Computed values

compound & symmetry & system & method & result \\
\hline
FeCoPdNi & Pmmm & silver on the iron site, 25% Ag doping & MS2 & electronic DOS in a window of about ±0.4 eV centered on the Fermi energy 0.602 states/eV per atom; spin polarization ratio near the Fermi energy -52.65 %; total spin magnetic moment of the cell 21.36 Bohr magnetons; maximum local spin moment 3.185 Bohr magnetons \\
Ta3Al5 & Pmmm & - & r2SCAN & electronic DOS in a window of about ±0.4 eV centered on the Fermi energy 0.441 states/eV per atom \\